transition-state theory on r2SCAN+rVV10 (no better than guessing on published processes) run on bare Mo(110) versus methylated amorphous SiO2 (a model of SiOCH), with 2.8 Si-CH3 and 1.4 OH per nm², initial uptake of tricarbonyl(trimethylenemethane)ruthenium after the inhibitor bis(dimethylamino)dimethylsilane (100 Pa; a layer with a one-molecule gap in each cell wherever it stays, which leaves SiOCH with none), precursor at 10 Pa (remark: this method missed its lab check on sticking probabilities; first steps on ideal surfaces, not a film's selectivity; one patch of a glass that a learned potential made; the limits are for a further step that takes 1 s or no time; the slab may have a lower form; this approach missed its lab check on selectivity; uptake on Mo(110) may be too high; uptake on SiOCH may be too low) finished: lower limit of log_10[R_uptake(Mo(110))/R_uptake(SiOCH)] at 250 °C = 9.7, lower limit of log_10[R_uptake(Mo(110))/R_uptake(SiOCH)] at 350 °C = 8.9, upper bound for the uptake rate on Mo(110) relative to that on SiOCH, as log10, at 250 °C = 11.1, upper bound for the uptake rate on Mo(110) relative to that on SiOCH, as log10, at 350 °C = 12.2